Task: estimate the r2SCAN on HSE06 geometries result for Mg_Al–Hf_Al in AlN (aluminium nitride) (charge -1, spin 1/2, about Cs symmetry, nucleus: N with 4 Al at 1.87 to 1.91 Å, 3.66 Å from the atom with the most spin, mean of 2 alike).
Answer: e²Qq/h (¹⁴N) -0.13 MHz and net spin within the atom's Voronoi cell 0.038 electrons

Task: estimate the r2SCAN on HSE06 geometries result for In_Ga–Ca_Ga in GaN (gallium mononitride) (charge 0, spin 1/2, about C1 symmetry, nucleus: N with 3 Ga at 1.95 to 1.98 Å and 1 Ca at 2.26 Å, with the most spin).
Answer: e²Qq/h (¹⁴N) 2.58 MHz and net spin within the atom's Voronoi cell 0.626 electrons

Q: What does r2SCAN on HSE06 geometries give for Re_Si in β-trisilicon tetranitride (charge +1, spin 1, about Cs symmetry, nucleus: N with 2 Si at 1.73 to 1.74 Å and 1 Re at 1.90 Å, 1.9 Å from the atom with the most spin, mean of 2 alike)?
A: The e²Qq/h (¹⁴N) is -1.68 MHz and the net spin within the atom's Voronoi cell is 0.149 electrons.

Q: What does r2SCAN on HSE06 geometries give for Si_B–Be_B in h-boron nitride (P63/mmc, no. 194) (at the measured lattice, charge +1, spin 1/2, about C1 symmetry, nucleus: N with 3 B at 1.43 to 1.46 Å, 2.44 Å from the atom with the most spin)?
A: The e²Qq/h (¹⁴N) is -0.58 MHz and the net spin within the atom's Voronoi cell is 0.050 electrons.

Task: estimate the r2SCAN on HSE06 geometries result for N_O–Ge_Y in C-type yttrium sesquioxide (charge +1, spin 1/2, on the Y site with 6 O at a mean 2.28 Å, about C1 symmetry, nucleus: N with 1 Ge at 1.86 Å and 3 Y at 2.54 to 2.64 Å, part of the defect and with the most spin) (remark: the sign means little, as η is near 1).
Answer: e²Qq/h (¹⁴N) -4.80 MHz

Q: What does r2SCAN on HSE06 geometries give for Al on Si's site next to P on Si's site in Si2N2O (Cmc21) (charge +1, spin 1/2, about C1 symmetry, nucleus: N with 2 Si at 1.76 to 1.77 Å and 1 Al at 1.92 Å, with the most spin)?
A: The e²Qq/h (¹⁴N) is 3.53 MHz and the net spin within the atom's Voronoi cell is 0.644 electrons.